Formula, Symmetry, Case, Theory, Remark, Result, measured
halite-type GaN with lutetium replacing 8.33% of the host cations, -, "zero stress, one Ga44Lu4N48 special quasirandom structure (SQS)", r2SCAN, not checked against measurements, unit-cell parameter a 4.274 Å, -
rock salt AlN with Ca on 25% of the cation sites and Hf on 25% of the cation sites, -, "stress-free, one quasi-random Al24Ca12Hf12N48 cell", r2SCAN, not checked against measurements, unit-cell parameter a 4.457 Å, -
"calcium-doped HfO2 in the polar Pca2_1 phase, Ca on 6.25% of cation sites with compensating V_O on 3.12% of O sites", -, "(001)-oriented film at 0% biaxial strain, single Hf30Ca2O62 special quasirandom structure", LDA, not checked against measurements, unit-cell parameter a 5.190 Å; b lattice parameter 4.981 Å; unit-cell edge c 5.038 Å, -
rock salt Al0.67Sc0.33N with Mg on 6.25% of the cation sites and compensating vacancies on 2.08% of the N sites, -, "stress-free, one quasi-random Al29Sc16Mg3N47 cell", r2SCAN+rVV10, not checked against measurements, unit-cell parameter a 4.234 Å, -
polar o-HfO2 co-doped on the cation sublattice with Al (3.12%) and Ta (3.12%), -, "zero stress, one Hf30AlTaO64 special quasirandom structure (SQS)", r2SCAN+rVV10, not checked against measurements, unit-cell parameter a 5.229 Å; b lattice parameter 5.000 Å; unit-cell edge c 5.032 Å, -
wurtzite-structure Zn0.67Mg0.33O with 2.08% cation-site occupancy by cerium and 2.08% charge-compensating metal-site vacancies, -, "zero stress, one Zn30Mg16CeO48 special quasirandom structure (SQS)", r2SCAN, not checked against measurements, unit-cell parameter a 3.245 Å; unit-cell edge c 5.201 Å, -
filled skutterudite LaFe4P12, -, -, r2SCAN, -, a-axis lattice constant 7.805 Å, a = 7.832 Å (filled skutterudite)
SrAg2Ge2, I4/mmm, -, PBEsol, -, a-axis lattice constant 4.4181 Å; unit-cell edge length c 10.6769 Å, "a = 4.45, c = 10.85 Å (ThCr2Si2 type)"
Ruddlesden-Popper Sr4Ti3O10, -, "(001) film clamped to the lattice of SrVO3, space group Cmce, the ideal Ruddlesden-Popper cell's axes a ≤ b", r2SCAN+rVV10, not checked against measurements, "cell parameter a 3.818 Å; b-axis lattice constant 3.818 Å; cell parameter along the c axis 28.499 Å; volume per f.u. 207.75 Å^3; ⟨B–X–B⟩ angle (B = octahedral cation, X = bridging anion) 173.2 °", -
"Ca-doped polar orthorhombic (Pca2_1) ZrO2 with Ca on 3.12% of cation sites, compensating vacancies on 1.56% and uncompensated vacancies on 1.56% of the O sites", -, "zero stress, one Zr31CaO62 special quasirandom structure (SQS)", r2SCAN, not checked against measurements, unit-cell parameter a 5.283 Å; b lattice parameter 5.073 Å; unit-cell edge c 5.111 Å, -
"cubic rocksalt (B1) AlN with magnesium and tantalum substituting 33.3% and 16.7% of the cations, respectively", -, "zero stress, one Al24Mg16Ta8N48 special quasirandom structure (SQS)", r2SCAN+rVV10, not checked against measurements, unit-cell parameter a 4.212 Å, -
polar orthorhombic (Pca21) HfO2 with Mn on 6.25% of the cation sites and compensating vacancies on 3.12% of the O sites, -, "stress-free, one quasi-random Hf30Mn2O62 cell", LDA, not checked against measurements, unit-cell parameter a 5.172 Å; b lattice parameter 4.969 Å; unit-cell edge c 5.023 Å, -